DFT results

| Formula | Symmetry | Case | Theory | Remark | Result | measured |
|---|---|---|---|---|---|---|
| VNi5 | Cmmm, no. 65 | (100) face, 7.0 Å film | OFR2 | doubtful: it includes the strain energy of another functional's geometry | surface energy 2.7 J/m2 | - |
| Ti2WAl | P4/mmm, no. 123 | nickel replacing aluminum, 1 in 8 | r²SCAN | - | density of states within about 0.4 eV of the Fermi level 0.707 states/eV per atom | - |
| Sr2Mg2GaSn | P21/m, no. 11 | - | r²SCAN-L | - | density of states within about 0.4 eV of the Fermi level 0.442 states/eV per atom | - |
| MgHfNiZn | F-43m, no. 216 | cadmium replacing magnesium, 1 in 8 | PBEsol | - | substitution energy 0.2 eV | - |
| Cd2STe | P3m1, no. 156 | nitrogen replacing sulfur (site 2 of 3), 1 in 9 | LDA | - | theoretical gap between filled and empty levels 0.000 eV | - |
| manganese pyroarsenate | C2/m, no. 12 | - | HLE17 | not the ground state | largest spin moment on one atom 4.674 μB | - |
| Cs5CuSb2 | R-3m, no. 166 | (10-10) face, 9.2 Å film | r²SCAN | - | ionization energy 1.6 eV | - |
| orthorhombic tungsten monoboride | - | (100) face, 6.3 Å film | LDA | - | theoretical band gap 0.0 eV | bulk WB (β, orthorhombic Bf CrB-type, Cmcm): band gap 0 eV (metallic, no gap) |
| TaMo3Ge7Si | Pm, no. 6 | hafnium replacing molybdenum (next to 9 Ge), 1 in 6 | HSE06 | - | substitution energy 0.3 eV | - |
| HfZrSn2S8 | I-4m2 | (100) surface, 12.5 Å film | HSE12 | - | theoretical band gap 1.8 eV | - |
| W2PtPd3 | Pmm2, no. 25 | (110) face, 4.5 Å film | r²SCAN+SOC | - | work function 5.0 eV | - |
| Au3Ag5In4 | P3m1, no. 156 | neutral silver vacancy (next to 12 Ag), 48-atom cell, from the pure elements | r²SCAN | - | defect formation energy 1.0 eV | - |
| HgTeSe2 | C2/m, no. 12 | freestanding sheet, 1 layer | MVS | - | theoretical smallest direct gap 2.292 eV | - |
| PtAg4 | I4/m | - | r²SCAN+D3(BJ) | - | volume 16 Å³/atom | - |
| half-Heusler TiPtGe | F-43m | Be substituting for Pt, 1 in 8 | DD-PBE0 | - | theoretical widest gap near the Fermi level 0.596 eV; theoretical gap between filled and empty levels 0.066 eV; net spin moment of the cell 2 μB; largest spin moment on one atom 0.266 μB | - |
| Ca2Rh3Ni | R-3m, no. 166 | platinum replacing nickel, 1 in 4 | HSE06 | - | density of states within about 0.4 eV of the Fermi level 0.533 states/eV per atom | - |
| MgCdZn2O4 | I-42m, no. 121 | neutral antisite magnesium on the zinc sublattice, 32-atom cell | HSE06 | - | theoretical widest gap near the Fermi level 2.593 eV; theoretical gap between filled and empty levels 2.593 eV | - |
| PbSnSSe | R3m, no. 160 | (11-20) face, 8.4 Å film | PBEsol | doubtful: the cells may differ in a second way, such as a distortion that only some of them made, so their differences needn't come from the stated change | surface energy 0.3 J/m2 | - |
| RuInO4 | - | slab cut parallel to the (001) plane, about 8 Å thick (on the ordered crystal's own axes), with S for the outermost O | PBEsol | - | net moment 0.0 μB/atom | - |
| Be17Ta2 | R-3m | neutral Ta vacancy, 38-atom cell, Be-rich | TM | doubtful: it includes the strain energy of another functional's geometry | defect formation energy 2.2 eV | - |
| Hf6PtTe2 | P31m, no. 157 | neutral tellurium vacancy, 27-atom cell | OFR2 | - | density of states within about 0.4 eV of the Fermi level 0.724 states/eV per atom | - |
| Ca7Mg2SN5 | P1, no. 1 | middle pair | r²SCAN+D3(BJ) | doubtful: the reference from which the result counts may be unsound | interaction energy of the pair (negative for attraction) 0.741 eV | - |
| Nb5Ir4Zn | P4/mmm, no. 123 | scandium replacing niobium (site 2 of 3), 1 in 20 | r²SCAN | - | substitution energy -0.1 eV | - |
| BaCoGa4 | Pmma, no. 51 | copper replacing cobalt, 1 in 4 | MACE-MPA-0 (machine-learned potential) | - | substitution energy 0.5 eV | - |
| TiNi8 | I4/mmm, no. 139 | (100) face, 3.7 Å film | r²SCAN | - | density of states within about 0.2 eV of the Fermi level 1.097 states/eV per atom; spin polarisation near the Fermi level -62.02 %; largest spin moment on one atom 0.844 μB | - |
| Co4PtNi | Pmm2, no. 25 | neutral antisite cobalt on the nickel sublattice, 36-atom cell | PBEsol | - | density of states within about 0.4 eV of the Fermi level 1.106 states/eV per atom; spin polarisation near the Fermi level -56.41 %; net spin moment of the cell 47.32 μB; largest spin moment on one atom 1.768 μB | - |
| Hf2ZrS4Se2 | P3m1, no. 156 | - | DD-r²SCANH | - | theoretical widest gap near the Fermi level 1.474 eV; theoretical gap between filled and empty levels 1.474 eV | - |
| TaCo2Cu | Fm-3m, no. 225 | niobium replacing tantalum, 1 in 8 | r²SCAN-L | - | density of states within about 0.4 eV of the Fermi level 0.497 states/eV per atom | - |
| MnCo2Al3 | P4/mmm | (110) surface, 8.0 Å film | PBEsol | - | surface energy 2.3 J/m2 | - |
| Mg5Ag6Al | C2/m, no. 12 | neutral antisite aluminum on the silver sublattice (next to 6 Ag, 1 Al and 7 Mg), 24-atom cell | r²SCAN | doubtful: the result may have an error that comes from the set-up or the analysis | mean outward shift of the defect site's first shell of neighbours 0.006 Å | - |
| FeNi2GeO6 | R3 | Al substituting for Ge, 1 in 4 | r²SCAN+rVV10 | doubtful: the cells may differ in a second way, such as a distortion that only some of them made, so their differences needn't come from the stated change | density of states within about 0.4 eV of the Fermi level 0.204 states/eV per atom | - |
| BaRuSbO6 | P312 | neutral O vacancy, 27-atom cell | r²SCAN | - | mean outward shift of the defect site's first shell of neighbours 0.192 Å; largest shift of a host atom 0.246 Å | - |